Simulation summary

When an N atom (bonded to 2 C and Zr; one of 3 alike) of intact adsorbed Zr(NEtMe)4 on amorphous Al2O3 with 7.2 OH groups/nm² (coverage = 0.45/nm2) is calculated with r²SCAN on r²SCAN+rVV10 geometries (remark: one small patch, and a learned potential made the glass; the surface is metastable, as it has a lower form; at best metastable, as a reacted form is lower; a bond of the surface opens), the N Bader charge (ground state) is -1.26 e, the final-state Bader charge of N, including the core-hole charge is -1.21 e, the core-hole-induced increase in the adsorbate's Bader electron count (overestimates CT) is 0.10 and the spread of the N 1s initial-state shifts across like atoms (highest minus lowest) is 0.27 eV. We ran r²SCAN on r²SCAN+rVV10 geometries on an N atom (in C11H24HfN3; bonded to 2 C and Hf, and to Hf of the surface) of reacted HfCp(NMe2)3 (turned into C11H24HfN3 (with H from the slab, on Hf and O)) on hydroxylated monoclinic HfO2(001), with 7.6 bridging OH per nm² (coverage 0.95 per nm²) (remark: other products may be lower) and found that its N Bader charge (ground state) is -1.28 e, its final-state Bader charge of N, including the core-hole charge is -1.20 e and its core-hole-induced increase in the adsorbate's Bader electron count (overestimates CT) is 0.18. When an N atom (bonded to 2 C and Ti; one of 2 alike) of intact adsorbed Ti(NMe2)4 on bare Ge(100), with buckled dimers (p(2×2)) (coverage 0.78 per nm²) is calculated with r²SCAN on r²SCAN+rVV10 geometries, the N Bader charge (ground state) is -1.20 e and the spread of the N 1s initial-state shifts across like atoms (highest minus lowest) is 0.11 eV. When a surface N atom (bonded to 2 H and Al, and to Zr of the adsorbate; donating an H bond to N; 0.1 Å above the adsorbate-free surface's top heavy atom) beside the adsorbed product of the step N-H* + ZrCp(NMe2)3 → N-Zr(C5H5)(NMe2)2* + HNMe2 on NH2/H-terminated AlN(10-10) (one NH2 on each top-layer Al, one H on each top-layer N) (coverage = 1.08/nm2) is calculated with r²SCAN on r²SCAN+rVV10 geometries (remark: the product may have lower forms), the N Bader charge (ground state) is -1.56 e and the final-state Bader charge of N, including the core-hole charge is -1.42 e.